DFT results

Formula; Space group; Case; Theory; Remark; Result
Br4Cs2F2V; I4/mmm; -; HSE; -; magnetic moment 0.11 μB/atom
CoGa4RuSc3; P3; neutral missing Sc atom (v_{Sc}), 27-atom cell; r²SCAN; -; N(E) within ~0.4 eV of EF 0.571 states/eV per atom
MoS3Se7Ta4; R3m; neutral missing Se atom (v_{Se}) (site 6 of 7), 45-atom cell; r2SCAN+D3(BJ); -; N(E) within ~0.4 eV of EF 0.489 states/eV per atom
Hf2PtS3Se3; Cm; 2D sheet, 2 layers; HISS; doubtful; ionization potential (IP) 6.47 eV
STeW; R3m; 2D sheet, 1 layer; r2SCAN+D3(BJ); -; cleaving energy 0.46 J/m2
rhombohedral CuLaO3; -; Cu-site P (P_{Cu}), 1 in 8; r2SCAN+SOC; -; N(E) within ~0.4 eV of EF 0.260 states/eV per atom
Co2RhSc3(101) surface; P4/mmm; 11.8 Å film; HSE; doubtful; N(E) within ~0.2 eV of EF 0.327 states/eV per atom
Au2Sb(11-20) surface; P6_3/mmc; 10.4 Å film; r²SCAN; -; surface energy γ 0.78 J/m2
La2IrAg; R-3m; (11-20) surface, 8.4 Å film; r²SCAN; -; work function 3.19 eV
scandium(III) sulfide; Fddd; Sc-site Sb (Sb_{Sc}) (site 1 of 2), 1 in 16; DFT-LDA; doubtful: it includes the strain energy of another functional's geometry; substitutional energy 4.65 eV
Ti3Au3Zn3AlGa2; P-1; -; PET-OMAD-S (machine-learned potential); -; volume per atom 15.3 Å3/atom
AlRu3Sc2(100) surface; Cmmm; 10.8 Å film; rev-vdW-DF2; -; N(E) within ~0.2 eV of EF 0.957 states/eV per atom
HgSe2Zn; P3m1; Zn-site Ga (Ga_{Zn}) (site 4 of 4), 1 in 12; GGA-PBEsol; -; calculated electronic gap between occupied and empty levels 0.000 eV
Ni8Pt; I4/mmm; -; HSE; -; magnetic moment 0.80 μB/atom
C4Hf3Si2W3; P3m1; -; MS2; -; N(E) within ~0.4 eV of EF 0.419 states/eV per atom
GeMn4S8; R-3m; -; r²SCAN; -; "N(E) within ~0.4 eV of EF 0.324 states/eV per atom; near-EF spin polarization 84.99 %; maximum local spin moment 4.168 Bohr magnetons"
CrMgO7P2; C2; -; TASK; -; maximum local spin moment 3.880 Bohr magnetons
double perovskite IrLa2MgO6(010) surface; -; 8.4 Å film; HISS; -; calculated band gap 2.40 eV
Co2SnU2(100) surface; P4/mbm; 7.2 Å film; GGA-PBEsol; -; surface energy γ 1.88 J/m2
tungsten tetrachloride; C2/m; neutral missing W atom (v_{W}), 40-atom cell, Cl-rich; PET-OMat-S (machine-learned potential); doubtful: it includes the strain energy of another functional's geometry; defect formation enthalpy ΔHf -1.65 eV
barium yttrium oxide; Cmcm; neutral H interstitial (H_{i}), 28-atom cell; r²SCAN; -; largest displacement of a host atom 0.233 Å
AuS4V2; Imm2; -; GGA-PBEsol; -; volume per atom 18.2 Å3/atom
Hf2Ta3; -; (001) slab, about 9 Å thick ({433} on the underlying cubic axes); vdW-DF3-opt1; -; N(E) within ~0.2 eV of EF 1.190 states/eV per atom
BiO3Sr; R3; neutral Li interstitial (Li_{i}), 30-atom cell; HSE; doubtful; calculated width of the largest electronic gap close to EF 1.271 eV
Al3Ga2(10-11) surface; R-3m; 7.5 Å film; r²SCAN; -; "mean nearest-neighbour (NN) spacing 2.636 Å; height difference between the highest and lowest nuclei in the film 6.891 Å; min. internuclear distance 2.589 Å"
Li2Se2Sr; P-3m1; neutral missing Sr atom (v_{Sr}), 30-atom cell; r²SCAN; doubtful: the moment doesn't fit the electron count, so bands are partly filled on this k-mesh; "net magnetic moment of the simulation cell (spin only) 1.329 Bohr magnetons; maximum local spin moment 0.115 Bohr magnetons"
Mo3O8Zn2; P6_3mc; Mo-site Ta (Ta_{Mo}), 1 in 6; GGA-PBEsol; doubtful: this method may have relaxed the cell to another structure than the given one; N(E) within ~0.4 eV of EF 0.181 states/eV per atom
Cr4TaTi; F-43m; Ti-site Nb (Nb_{Ti}), 1 in 4; r²SCAN; -; N(E) within ~0.4 eV of EF 0.733 states/eV per atom
Cd3SeSn2Te4; I4/mmm; -; r²SCAN; -; volume per atom 28.8 Å3/atom
Ga2In6S2SeTe5; Cm; -; rev-vdW-DF2; -; formation energy from the elements -0.36 eV atom⁻¹
Pb3Hf2SnO9; P3m1; N substituting for O (site 2 of 3), 1 in 18; GGA-PBEsol; -; "calculated width of the largest electronic gap close to EF 2.024 eV; calculated electronic gap between occupied and empty levels 0.000 eV"
chalcopyrite copper aluminum ditelluride; -; Cu-site Ni (Ni_{Cu}), 1 in 8; r2SCAN+rVV10; doubtful: it includes the strain energy of another functional's geometry; substitutional energy 0.74 eV